Simulation summary

Calculations on Sr4Fe4O11 [Cmmm] with r2SCAN with the gap of HSE06, with independent particles yield a film's extinction coefficient k at 365 nm of 1.22 and a film's refractive index n at 365 nm of 2.83.

Calculations on Ba₂Sb₂Sr [P2₁/c] with an independent-particle absorption spectrum (r2SCAN+rVV10, shifted to G0W0's gap) (remark: by direct transitions alone, 0.08 eV above the indirect gap) yield a photon energy at which absorption reaches 1 per μm of 2.18 eV.

Calculations on barium zinc oxysulfide (BaZnOS) [Cmcm] with Meep, on r2SCAN with the gap of HSE06 yield an efficiency of a flat lens's zone at 532 nm of 39.3 %.

With r2SCAN, for the best-conducting or the mean polarisation, we obtain for B31 nickel monosilicide (remark: above a zero of ε1 at 1.29 eV that is too damped to count) an energy of the lowest plasmon for the best-conducting or the mean polarisation of 20.93 eV.

With the Wannier-Mott model (on r2SCAN's masses and permittivity), we obtain for Ga₂Se₂Te [I4₁md] a binding energy of the exciton by the Wannier-Mott model of 0.0695 eV and a radius of the exciton by the Wannier-Mott model of 15.7 Å.

With r²SCAN, we obtain for KCuTe [P63/mmc] an electronic permittivity of 6.52, a lowest optical vibration at Γ of 42 cm⁻¹, a highest vibration at Γ, with the longitudinal shift of 190 cm⁻¹, a lowest polar vibration of 99 cm⁻¹ and a static birefringence of 0.775.

With r²SCAN, we obtain for the AlTb₂(210) surface [Pnma] a work function of 3.5 eV.

When FeO(OH) (phase not stated) is measured, the bulk modulus is 111 GPa. Calculations on lepidocrocite (iron oxyhydroxide) [Cmc2₁] with r2SCAN+U yield a bulk modulus of 94 GPa.

With r²SCAN, we obtain for CdMg₅S₆ [C2/m] a volume of 18 Å³/atom.

Calculations on potassium tetraselenoantimonate (K₃SbSe₄) [R3c] with HSEsol yield a magnetic moment of 0.0 μB/atom.

Calculations on MgO₃Sn₂ [Pnma] with HSE yield a calculated band gap of 1.6 eV.

Calculations on Zr2Mo2C3 [C2/m] with r²SCAN yield a volume of 13 Å³/atom.

Calculations on zircon-type lutetium orthovanadate with r2SCAN, on the structure from r2SCANh, of the electrons alone, at long wavelengths yield a refractive index in r2SCAN of 2.029 and a birefringence in r2SCAN of 0.179.

Calculations on beta-CoCsO₂ with r2SCAN+U yield a formation energy of -1.4 eV/atom.

Calculations on BiIrS [P213] with r²SCAN yield a formation energy of -0.3 eV/atom.

With Eliashberg theory (on r2SCAN's linear response, with PBEsol's spin-orbit correction), we obtain for N₂SnY₃ [P6₃/mmc] a Sommerfeld coefficient γ in r2SCAN, with any correction for spin-orbit coupling of 3.51 mJ/(mol K²), a superconducting temperature by anisotropic Eliashberg theory in r2SCAN, with any correction for spin-orbit coupling of 0.1 K, an electron-phonon coupling λ of 0.28, a superconducting temperature by isotropic Eliashberg theory of 0.0 K, a product of λ and the phonons' mean square energy in r2SCAN, with any correction for spin-orbit coupling of 167 meV² and a logarithmic mean energy of the phonons that couple in r2SCAN, with any correction for spin-orbit coupling of 14.7 meV.

Calculations on AlNi₆Si [P4/mmm] with r2SCAN, with independent particles yield a film's extinction coefficient k at 365 nm of 2.34 and a film's refractive index n at 365 nm of 1.59.

With G₀W₀@r2SCAN, we obtain for As₂CsRh₂ [I4/mmm] a lifetime of electrons at 2 eV by G0W0 of 3.2 fs, an inelastic mean free path of electrons at 2 eV by G0W0 of 1.4 nm, an inelastic mean free path of electrons at 5 eV by G0W0 of 1.44 nm, a lifetime of holes at 2 eV by G0W0 of 7.5 fs and an inelastic mean free path of holes at 2 eV by G0W0 of 2.3 nm.

With r2SCAN+rVV10, we obtain for chalcopyrite silver aluminum telluride a formation energy of -0.4 eV/atom.

Calculations on Cu3Au-type Cu₃Pt with G₀W₀@r2SCAN yield a lifetime of electrons at 2 eV by G0W0 of 13.8 fs, an inelastic mean free path of electrons at 2 eV by G0W0 of 15.1 nm, an inelastic mean free path of electrons at 5 eV by G0W0 of 2.9 nm, a lifetime of holes at 2 eV by G0W0 of 3.9 fs and an inelastic mean free path of holes at 2 eV by G0W0 of 0.79 nm.

Calculations on AlEr₆Ga₂ [Pnma] with r2SCAN+rVV10 yield a density of 8.85 g/cm³, an energy above competing phases of 22 meV/atom and a states at Fermi level of 0.74 per eV per atom.

With HSE, we obtain for Ag₂BaS₄Si [I222] a least vertical distance from the electrons' band to the next, near its edge, in HSE06, up to 5 eV of 1.35 eV.

With r2SCAN+rVV10, we obtain for CdLi₂S₄Sn [I4̄2m] a magnetic moment of 0.0 μB/atom.

With r²SCAN, we obtain for ZrTa3N6 [P21/m] a formation energy of -1.4 eV/atom.